Calculated properties

| crystal | symmetry | case | method | remark | total magnetic moment per cell [μ_B] | highest spin magnetic moment among all atomic sites [μ_B] |
|---|---|---|---|---|---|---|
| GeSi2N4 | Pm | neutral Si vacancy (site 1 of 4), 28-atom cell | PBE+D3 | - | 4 | 0.333 |
| gamma-Si3N4 | Fd-3m | C substituting for N, 3.12% C | mBJ | - | 1 | 0.336 |
| RbPb2PBr2 | P-6m2 | substitutional sulfur on the phosphorus site, 1/4 substitution | r²SCAN | doubtful | 0.225 | 0.011 |
| Cd2HgZnS4 | P3m1 | substitutional silver on the mercury site, 1/4 substitution | GGA-PBEsol | doubtful: the moment doesn't fit the electron count, so bands are partly filled on this k-mesh | 0.555 | 0.092 |
| KIF4 | Fmmm | substitutional selenium on the iodine site, 1/4 substitution | r²SCAN | - | 1.001 | 0.514 |
| BSb | - | substitutional silicon on the boron site in a sheet, 1/16 substitution | RPBE | - | 1 | 0.302 |
| BN | P-6m2 | substitutional carbon on the nitrogen site (site 2 of 2), x_C = 7.14% | r²SCAN | - | 1 | 0.319 |
| RuSe2 | Pnnm | substitutional iodine on the selenium site, x_I = 6.25% | GGA-PBE | doubtful: the moment doesn't fit the electron count, so bands are partly filled on this k-mesh | 0.738 | 0.101 |
| NaSrIn3P4 | P-43m | Pt substituting for Na, 1 in 4 | GGA-PBE | - | 1 | 0.179 |
| MgZnW2O8 | P2 | V substituting for W (site 2 of 2), 1 in 4 | GGA-PBEsol | - | 0.999 | 0.151 |
| wurtzite BAs | P6_3mc | neutral interstitial hydrogen atom, calculated in a cell of 36 atoms | SCAN | doubtful: the moment doesn't fit the electron count, so bands are partly filled on this k-mesh | 0.806 | 0.199 |
| Mg3STe2 | P3m1 | substitutional arsenic on the tellurium site (site 1 of 2), 1/8 substitution | LDA | doubtful: the moment doesn't fit the electron count, so bands are partly filled on this k-mesh | 0.557 | 0.333 |
| Li2TaNbO6 | R3 | neutral niobium-site vacancy, calculated in a cell of 40 atoms | GGA-PBE | - | 5 | 0.833 |
| ScAlO3 | R32 | substitutional fluorine on the oxygen site (next to 2 Al), x_F = 8.33% | GGA-PBE | - | 1 | 0.373 |
| WO3 | Cmcm | neutral W vacancy, 32-atom cell | GGA-PBE | doubtful: the cell isn't fully relaxed | 0.193 | 0.017 |
| Mg4ZrSnSi2N8 | P1 | neutral nitrogen-site vacancy (site 8 of 8), calculated in a cell of 32 atoms | WC | doubtful: the moment doesn't fit the electron count, so bands are partly filled on this k-mesh | 0.525 | 0.070 |